{"formula": "Si diffusion along the coincidence interface of W(001) with TiN(001)", "case": "periodic interface cell with 8:9 surface cells, 45° between the lattices, TiN strain -0.2% × -0.2%", "xc": "RPBE", "remark": "the same calculation in r2SCAN missed its lab check; an idealized interface", "energy barrier for migration along [010] of the pair formed by Si on a W site and a W vacancy [eV]": 2.78, "energy barrier for migration along [-100] of the pair formed by Si on a W site and a W vacancy [eV]": 2.78, "Em of the Si interstitial/interstitialcy along [010] [eV]": 3.21, "Em of the Si interstitial/interstitialcy along [-100] [eV]": 3.12}